DFT results

## Mg substituting for Al at the (112)[1-10] symmetric tilt grain boundary in θ-CuAl2, one solute atom per 0.83 nm²
r2SCAN results
remark: not checked against measurements
segregation energy at the most stable site, relative to a substitutional site in bulk CuAl₂ (negative = favorable segregation): -0.37 eV